{"formula": "wurtzite GaAs", "xc": "r2SCAN+rVV10", "shear modulus [GPa]": 47, "Young's modulus [GPa]": 117, "experiment": "GaAs (F-43m): shear modulus = 46.6 GPa; GaAs (zincblende, F-43m): Young's modulus = 120 GPa"}
{"formula": "Y2Ge2O7", "sg": "P43212", "case": "(001) surface", "xc": "G0W0 from r2SCAN, with the vacuum from r2SCAN", "ionisation energy by G0W0 at the most stable face [eV]": 7.96, "electron affinity by G0W0 at the most stable face [eV]": 1.26}
{"formula": "rhombohedral Fe₄CoGa₂", "sg": "R3̄m", "case": "(101̄4) face", "xc": "r²SCAN", "surface energy [J/m²]": 1.98}
{"formula": "monoclinic LiYI₄", "sg": "P2/c", "xc": "an estimate of Ce³⁺'s light (r2SCAN+U ΔSCF and a learned potential's force constants, scaled to measurement)", "estimated energy of Ce³⁺'s 5d-4f emission [eV]": 3.03}
{"formula": "orthorhombic MgRuGa", "sg": "Cmcm", "case": "(010) face", "xc": "RPA, on RPBE's structures", "adsorption energy of CO in the RPA [eV]": -0.86}
{"formula": "hexagonal TbPtSn", "sg": "P6̄2m", "xc": "r²SCAN", "volume [Å³ per atom]": 21.7}
{"formula": "tetragonal Cs₃Mg₂Cl₇", "sg": "I4/mmm", "xc": "HSE06", "calculated band gap [eV]": 6.06}
{"formula": "Nb10C7", "sg": "C2/m", "case": "(130) surface", "xc": "r²SCAN", "surface energy [J/m²]": 2.68}
{"formula": "VCo", "sg": "Pm-3m", "case": "no spin", "xc": "r²SCAN", "volume [Å³ per atom]": 11.6}
{"formula": "hexagonal Ti₆ZnSn", "sg": "P6̄m2", "case": "(202̄1) face", "xc": "r²SCAN", "surface energy [J/m²]": 1.74}
{"formula": "hexagonal InGaO₃", "sg": "P6₃/mmc", "xc": "r²SCAN", "magnetic moment [μB per atom]": 0.00}
{"formula": "cubic Li₂AgSn", "sg": "F4̄3m", "case": "(331) face", "xc": "r²SCAN", "surface energy [J/m²]": 0.75}
{"formula": "trigonal ThHf₂N₃", "sg": "P3̄m1", "case": "neutral missing N atom (v_N), N-rich regime", "xc": "r²SCAN", "formation energy [eV]": 3.97}
{"formula": "orthorhombic Ti₄GaN₂", "sg": "Cmcm", "case": "H interstitial defect (Hᵢ)", "xc": "r²SCAN", "binding energy of one added H atom [eV]": 0.50, "volume that one added H atom takes up [Å³]": 1.7, "change of the cell's net moment with one H atom added [μB]": 0.00}
{"formula": "orthorhombic Zr₃ZnN", "sg": "Cmcm", "xc": "GGA-PBEsol", "magnetic moment [μB per atom]": 0.00}
{"formula": "tetragonal BaLa₂O₂", "sg": "I4/mmm", "xc": "r²SCAN", "volume [Å³ per atom]": 34.0}
{"formula": "triclinic Hg₈Cd₃TiTe₁₂", "sg": "P1", "case": "(111̄) face", "xc": "r2SCAN+rVV10", "surface energy [J/m²]": 0.35}
{"formula": "tetragonal AgCd₂AlO₄", "sg": "I4̄2m", "xc": "r²SCAN", "magnetic moment [μB per atom]": 0.00}
{"formula": "ferroelectric LiTaO₃", "case": "Ru substituting for Ta (Ru_Ta)", "xc": "the study of a defect (r2SCAN, against HSE06's band edges)", "defect's formation energy in mid-gap, under the growth that favours it [eV]": 0.62}
{"formula": "Cu2BeSiTe4", "sg": "I-42m", "xc": "HSE06 with spin-orbit coupling", "calculated band gap [eV]": 0.60}
{"formula": "orthorhombic Mg₃CdS₄", "sg": "Cmmm", "xc": "r2SCAN+rVV10", "magnetic moment [μB per atom]": 0.00}
{"formula": "rhombohedral Bi₂FeGaO₆", "sg": "R3", "xc": "r2SCAN+U", "largest atomic moment [μB]": 3.94, "magnetisation [T]": 0.00, "lead of parallel spins over the best other order [meV per magnetic atom]": -17}
{"formula": "Cu2B2Se3S", "sg": "C2", "xc": "DD-r2SCANH with spin-orbit coupling", "excess of the least direct gap over the band gap by DD-r2SCANH [eV]": 0.00}
{"formula": "orthorhombic KZnInSe₃", "sg": "Cmcm", "case": "(130) face", "xc": "r²SCAN", "ionization energy [eV]": 5.35}